An O atom (bonded to 1 In, 1 Ga and 2 Zn; to 1 Ga and 2 Zn without the defect; 2.69 Å from the defect) at interstitial H (charge -1; as H on metal; nearest metals Zn at 1.6 Å, In at 1.9 Å, Zn at 2.9 Å, In at 3.1 Å and Ga at 3.2 Å) in InGaZnO<sub>4</sub> (amorphous, quench rate = 270 K/ps) was studied in r²SCAN (remark: such values missed their lab check; a learned potential made the glass; usually not the lowest form at this charge), where its ¹⁷O quadrupole coupling constant (C_Q) equals -4.29 MHz and its asymmetry parameter of the nuclear quadrupole interaction equals 0.84.